Compound, Space group, System, Theory, Remark, Result
Ni3Cu7, #12, under biaxial strain of +3% in the (010) plane, vdW-DF2, -, density of states within about 0.2 eV of the Fermi level 0.586 states/eV per atom
ZrMo2O8, C2/m, -, r2SCAN meta-GGA, doubtful: it includes the strain energy of another functional's geometry, energy of formation -2.58 eV/atom
Hf2RuPdP2, #25, -, MACE-MPA-0 (machine-learned potential), -, energy relative to the I-42d order -3.670 meV/atom
LuAgS2, #109, -, DFT (PBEsol), -, volume 20.3 Å³/atom